First-principles data

monoclinic Hf3Zr2N5 (C2/m), oxygen incorporated on the nitrogen sublattice (O_N) (site 3 of 3), O doping level: 6.67%
functional: PW91
electronic DOS in a window of about ±0.4 eV centered on the Fermi energy: 0.318 states/eV per atom

TaVTe4Se4 (P2)
functional: TPSS
electronic DOS in a window of about ±0.4 eV centered on the Fermi energy: 0.300 states/eV per atom
spin polarization near EF: 2.89 %
maximum local spin moment: 0.759 μB